{"formula": "Bi₃Sc₉CN₂", "sg": "P-3m1", "xc": "HSEsol", "near-Fermi-level density of states (DOS, window half-width ≈ 0.4 eV) [states/eV per atom]": 0.599, "excess enthalpy over a mechanical mixture of Pm-3m Sc₃BiN and Pm-3m Sc₃BiC [meV/atom]": -2.831}
{"formula": "La4PdSeO2", "sg": "P2/m", "xc": "r²SCAN", "near-Fermi-level density of states (DOS, window half-width ≈ 0.4 eV) [states/eV per atom]": 0.519}
{"formula": "Hf2InTe4", "sg": "P2/m", "case": "Ti substituting for Hf (site 1 of 2), 1 in 8", "xc": "HSE06", "remark": "doubtful: it includes the strain energy of another functional's geometry", "energy of substitution [eV]": 0.51}
{"formula": "GaPt₂Ti₃", "sg": "P4/mmm", "case": "neutral Ga-on-Pt antisite, 24-atom supercell, elemental reference states", "xc": "MACE-MPA-0 (machine-learned potential)", "defect formation energy [eV]": 0.79}
{"formula": "HgCd₂SeTe₂", "sg": "P3m1", "case": "neutral Hg monovacancy (site 1 of 2), 36-atom supercell, elemental reference states", "xc": "r²SCAN+D3(BJ)", "remark": "doubtful: it includes the strain energy of another functional's geometry", "defect formation energy [eV]": 1.87}
{"formula": "Ga₃AlRh₄Li₈", "sg": "P-43m", "case": "Hg replacing Ga, 1 of 6 replaced", "xc": "PBEsol", "energy of substitution [eV]": 0.86}
{"formula": "NiMo₇", "sg": "Im-3m", "case": "Pt replacing Ni, 1 of 4 replaced", "xc": "r²SCAN", "near-Fermi-level density of states (DOS, window half-width ≈ 0.4 eV) [states/eV per atom]": 0.863}
{"formula": "NaBC", "sg": "P6₃/mmc", "case": "(11-20)-oriented surface, 8.4 Å thick film", "xc": "HISS", "calculated direct band gap [eV]": 2.181}
{"formula": "Sn₂SrTe₃", "sg": "P-3m1", "case": "neutral O at an interstitial site, 24-atom supercell, elemental reference states", "xc": "MS1", "remark": "doubtful: it includes the strain energy of another functional's geometry", "defect formation energy [eV]": -1.78}
{"formula": "Cu₈P", "sg": "I4/mmm", "case": "(100)-oriented surface, 11.3 Å thick film", "xc": "PBEsol", "E_vac − EF [eV]": 4.39}
{"formula": "NaCa2TlI6", "sg": "Amm2", "xc": "HSE03", "calculated maximum bandgap in the neighbourhood of the Fermi energy [eV]": 4.127, "calculated electronic gap between occupied and empty levels [eV]": 4.127}
{"formula": "Zn₄HgS₂Te₃", "sg": "R3m", "case": "(11-20)-oriented surface, 4.1 Å thick film", "xc": "r²SCAN", "IP [eV]": 5.83}
{"formula": "Al₄GaCu₇", "sg": "P-1", "case": "(001)-oriented surface, 6.3 Å thick film", "xc": "HISS", "remark": "doubtful", "near-Fermi-level density of states (DOS, window half-width ≈ 0.2 eV) [states/eV per atom]": 0.284}
{"formula": "Ta₃Hf₂", "sg": "C2/m", "xc": "PET-OMat-S (machine-learned potential)", "V/N [Å³ per atom]": 19.8}
{"formula": "Sn₂CdS₃", "sg": "Imm2", "case": "sheet, layer count 2", "xc": "LDA", "remark": "doubtful", "near-Fermi-level density of states (DOS, window half-width ≈ 0.2 eV) [states/eV per atom]": 0.053}
{"formula": "Hf2NbSe2Te4", "sg": "P3m1", "case": "neutral Te vacancy (site 4 of 4), 36-atom cell", "xc": "r²SCAN+D3(BJ)", "near-Fermi-level density of states (DOS, window half-width ≈ 0.4 eV) [states/eV per atom]": 0.418}
{"formula": "L12 PdCu3", "sg": "Pm-3m", "xc": "r²SCAN+SOC", "near-Fermi-level density of states (DOS, window half-width ≈ 0.4 eV) [states/eV per atom]": 0.352}
{"formula": "Nb₂AlLuO₈", "sg": "P1", "case": "Hf replacing Nb (6-fold site), 1 of 6 replaced", "xc": "r²SCAN", "remark": "doubtful", "calculated maximum bandgap in the neighbourhood of the Fermi energy [eV]": 2.401}
{"formula": "RhCo2Ni3Al6", "sg": "P4mm", "xc": "LDA", "near-Fermi-level density of states (DOS, window half-width ≈ 0.4 eV) [states/eV per atom]": 0.464, "maximum atom-resolved spin moment [μ_B]": 0.004}
{"formula": "LaPtAs", "sg": "P63/mmc", "case": "Pb substituting for As, 1 in 12", "xc": "vdW-DF-cx", "near-Fermi-level density of states (DOS, window half-width ≈ 0.4 eV) [states/eV per atom]": 0.323}
{"formula": "CuYO₃", "sg": "Pbcm", "case": "Hg replacing Cu, 1 of 8 replaced", "xc": "HSE06", "lattice constant a [Å]": 3.752, "cell parameter along the b axis [Å]": 12.32, "lattice constant c [Å]": 5.308, "doped-site bond distance d_avg, averaged over the 4 nearest neighbours [Å]": 2.078, "per-atom volume change ΔV/V0 [%]": 1.968}
{"formula": "Al₂MoTi₃", "sg": "P-3m1", "case": "(10-10)-oriented surface, 3.9 Å thick film", "xc": "PBEsol", "near-Fermi-level density of states (DOS, window half-width ≈ 0.2 eV) [states/eV per atom]": 1.359}
{"formula": "Ga₂Pt₂Ca", "sg": "P4/nmm", "case": "(100)-oriented surface, 4.1 Å thick film", "xc": "PBEsol", "E_vac − EF [eV]": 3.79}
{"formula": "AuK₅P₂", "sg": "R-3m", "case": "(11-20)-oriented surface, 8.3 Å thick film", "xc": "r²SCAN", "electron affinity [eV]": 2.34}